Calculated properties

Compound  Case  Method  Remark  Lower limit of the log10 uptake rate ratio (bare Ge/SiO2) at 600 °C  Upper limit of the log10 uptake rate ratio, bare Ge vs. SiO2, at 500 °C  Upper limit of the log10 uptake rate ratio, bare Ge vs. SiO2, at 600 °C
bare Ge(100), with buckled dimers (p(2×2)) versus amorphous SiO2 with 4.1 OH per nm²  initial uptake of SiCl4 with no inhibitor, precursor at 10 Pa  transition-state theory on optB88-vdW//r2SCAN+rVV10 (no better than guessing on published processes)  r2SCAN+rVV10 missed its lab check on sticking probabilities; first steps on ideal surfaces, not a film's selectivity; one patch of a glass that a learned potential made; the limits are for a further step that takes 1 s or no time; the reference surface relaxed to a lower form; the slab has a lower form; this approach missed its lab check on selectivity; uptake on bare Ge may be too low  0.4  3.9  3.5